Calculated properties

low-density amorphous InGaZnO4 (4.75 g/cm³), O atom (bonded to 2 In and 2 Zn at 1.90 to 2.25 Å), no defects, quench #8 / r²SCAN (remark: such values missed their lab check; a learned potential made the glass) / quadrupole coupling C_Q of ¹⁷O -1.81 MHz / field-gradient asymmetry η 0.72
a-InGaZnO (In:Ga:Zn = 10:1:1), O atom (bonded to 4 In at 2.07 to 2.41 Å), no defects, quench #3 / HSE06 on r2SCAN geometries (remark: such values missed their lab check; a learned potential made the glass) / quadrupole coupling C_Q of ¹⁷O 3.88 MHz
a-InGaZnO (In:Ga:Zn = 1:1:2), O atom (of a hydroxyl; neighbours Ga at 1.97 Å (which has 5 O), Zn at 2.10 Å (4 O), Zn at 2.21 Å (4 O); H at 0.971 Å; 0.97 Å from the defect) at interstitial H (charge +1; as a hydroxyl; nearest metals Ga at 2.3 Å, Zn at 2.4 Å, Zn at 2.5 Å, Zn at 2.6 Å and In at 3.1 Å) / r²SCAN (remark: such values missed their lab check; a learned potential made the glass) / quadrupole coupling C_Q of ¹⁷O -5.54 MHz / field-gradient asymmetry η 0.42
a-InGaZnO (In:Ga:Zn = 2:1:2), O atom (bonded to 1 In and 3 Zn; 3.32 Å from the defect) at an O vacancy (charge 0; the missing O was bonded to 1 In and 2 Ga; nearest metals Ga at 1.6 Å, Ga at 1.6 Å, In at 2.7 Å, Ga at 3.2 Å and Zn at 3.3 Å) / HSE06 on r2SCAN geometries (remark: such values missed their lab check; a learned potential made the glass) / quadrupole coupling C_Q of ¹⁷O -3.85 MHz
a-InGaZnO (In:Ga:Zn = 2:1:3), O atom (bonded to 2 In and 2 Zn; 3.32 Å from the defect) at interstitial H (charge +1; as a hydroxyl; nearest metals In at 2.3 Å, Zn at 2.5 Å, In at 2.6 Å, Zn at 3.0 Å and In at 3.1 Å) / LAK on r2SCAN geometries (remark: such values missed their lab check; a learned potential made the glass) / quadrupole coupling C_Q of ¹⁷O -1.86 MHz
amorphous Ga-Zn-O with Ga:Zn = 1:5, O atom (bonded to 1 Ga and 3 Zn at 1.91 to 2.03 Å), no defects, quench #1 / r²SCAN (remark: such values missed their lab check; a learned potential made the glass) / quadrupole coupling C_Q of ¹⁷O -1.81 MHz / field-gradient asymmetry η 0.57
amorphous In-Ga-O with In:Ga = 1:2, O atom (bonded to 1 In and 2 Ga; 3.96 Å from the defect) at an O vacancy holding one H (charge -1; as H on metal; the missing O was bonded to 2 In and 1 Ga; nearest metals Ga at 1.5 Å, In at 2.0 Å, In at 2.4 Å, Ga at 3.0 Å and Ga at 3.4 Å) / HSE06 on r2SCAN geometries (remark: such values missed their lab check; a learned potential made the glass; metals trap two of the electrons, and in HSE06 such forms are almost never as stable as charge +1) / quadrupole coupling C_Q of ¹⁷O -5.50 MHz
amorphous In-Zn-O with In:Zn = 1:1, O atom (bonded to 2 In and 2 Zn; 3.34 Å from the defect) at an O vacancy (charge 0; the missing O was bonded to 2 In and 2 Zn; nearest metals Zn at 1.6 Å, In at 2.0 Å, Zn at 2.1 Å, In at 2.3 Å and Zn at 3.4 Å) / HSE06 on r2SCAN geometries (remark: such values missed their lab check; a learned potential made the glass; it may ionize in a larger cell) / quadrupole coupling C_Q of ¹⁷O 2.03 MHz
amorphous In-Ga-Zn oxide (In:Ga:Zn = 1:4:1), O atom (bonded to 2 Ga and 1 Zn; 3.18 Å from the defect) at an O vacancy (charge 0; the missing O was bonded to 3 Ga; nearest metals Ga at 1.6 Å, Ga at 1.7 Å, Ga at 2.4 Å, Ga at 2.8 Å and Ga at 3.2 Å) / r²SCAN (remark: such values missed their lab check; a learned potential made the glass) / quadrupole coupling C_Q of ¹⁷O 4.79 MHz / field-gradient asymmetry η 0.51
a-InGaZnO (In:Ga:Zn = 1:2:1), O atom (bonded to 3 Ga at 1.83 to 1.95 Å), no defects, quench #3 / LAK on r2SCAN geometries (remark: such values missed their lab check; a learned potential made the glass) / quadrupole coupling C_Q of ¹⁷O 6.63 MHz
amorphous In-Ga-O with In:Ga = 2:1, O atom (bonded to 3 In and 1 Ga at 1.96 to 2.42 Å), no defects, quench #2 / r2SCAN with semicore states (remark: such values missed their lab check; a learned potential made the glass) / quadrupole coupling C_Q of ¹⁷O 3.60 MHz
a-InGaZnO (In:Ga:Zn = 2:1:1), O atom (neighbours In at 2.05 Å (which has 4 O), In at 2.07 Å (5 O), In at 2.12 Å (5 O); 2.22 Å from the defect) at an O vacancy (charge +2; the missing O was bonded to 2 In and 2 Ga; nearest metals In at 2.2 Å, In at 2.5 Å, Ga at 2.5 Å, Ga at 2.6 Å and In at 3.0 Å) / r²SCAN (remark: such values missed their lab check; a learned potential made the glass; includes a lasting rearrangement of the glass) / quadrupole coupling C_Q of ¹⁷O 5.08 MHz / field-gradient asymmetry η 0.54